{"formula": "C", "sg": "Fd-3m", "case": "Cl on C's site, charge -2, spin 1/2, about Cs symmetry, nucleus: C with 3 C at 1.48 to 1.49 Å and 1 Cl at 2.06 Å, with the most spin", "xc": "hybrid DFT (HSE06)", "¹³C hyperfine A-tensor eigenvalue closest to zero [MHz]": 119, "intermediate-magnitude principal value of the ¹³C hyperfine tensor [MHz]": 120, "¹³C hyperfine principal value A_zz (largest in magnitude) [MHz]": 302, "core contribution to A_iso(¹³C) [MHz]": -73.0}
{"formula": "a free-standing (101) film of 8 cation layers cut from polar orthorhombic (Pca21) ZrO2", "case": "polar axis c, with 2 × (OH⁻ added on the positive face and H⁺ added on the negative face) per 37 Å² cell", "xc": "r²SCAN+rVV10", "remark": "not checked against measurements; it may have no barrier to the lower form; only metastable", "average Bader charge on the cations of cation plane 7, counting from the surface with positive polarization charge [e]": 2.66, "average Bader charge on the cations of cation plane 8, counting from the surface with positive polarization charge [e]": 2.62}
{"formula": "Ag_3 cluster on the clean distorted cubic TaN(100) surface", "case": "most stable configuration found, no reaction with the surface", "xc": "r²SCAN+rVV10", "remark": "this method missed its lab check; the slab's magnetism may be an artefact; a cluster changed between flat and heaped in this method; a soft, vacancy-free slab, unlike the real crystal", "E_b/n relative to isolated adatoms (positive = attractive) [eV]": 0.27, "detachment energy of one atom to an isolated adatom [eV]": 0.47, "E_form per atom (vs. bulk metal) [eV]": 0.88, "per-atom atomisation energy of the adsorbed cluster into gas-phase atoms, leaving the clean slab [eV]": 2.29}
{"formula": "amorphous phase of In-Ga-Zn-O with 10:1:1 cation stoichiometry", "case": "O atom (bonded to 2 In and 1 Ga at 1.81 to 2.16 Å), quenched sample no. 4, free of defects", "xc": "LAK on r²SCAN geometries", "remark": "such values missed their lab check; a learned potential made the glass", "¹⁷O quadrupole coupling constant (C_Q) [MHz]": 3.77}
{"formula": "clean Si(001)-2x1 with its in-plane lattice constant changed by +3.0%", "case": "reaction P (adatom) + Si (top layer) → P (top layer) + Si (adatom) (incorporation of an adatom), slab model with a 2.51 nm² lateral cell", "xc": "r²SCAN+rVV10", "remark": "a bare dimer is flat rather than buckled in some state; its electronic state is in doubt; on this stretched face a flat dimer may be lower", "⟨r⟩ of the P–host bonds with P embedded in the topmost layer [Å]": 2.32}
{"formula": "the reaction Al(CH3)F* → Al(CH3)* + F* on Rh(111)", "xc": "r²SCAN+rVV10//rev-vdW-DF2", "remark": "the same calculation in rev-vdW-DF2 missed its lab check; the slab's lower magnetic state isn't used", "energy barrier for the surface reaction from the adsorbed initial state [eV]": 1.53}
{"formula": "reaction NH2* + O* → NH* + OH* on Ni/Si-terminated NiSi(010) (axes b < a < c)", "xc": "RPBE//rev-vdW-DF2", "E_TS − E_IS, with the reactants adsorbed separately as the initial state [eV]": 0.98}
{"formula": "gas-phase dissociation InMe2(dmae)⁺ → InMe2⁺ + dmae", "case": "dmae: 2-dimethylaminoethoxo", "xc": "ωB97M-V//ωB97X-D3(BJ)", "remark": "not checked against measurements", "dissociation energy (T = 0 K) [eV]": 2.10}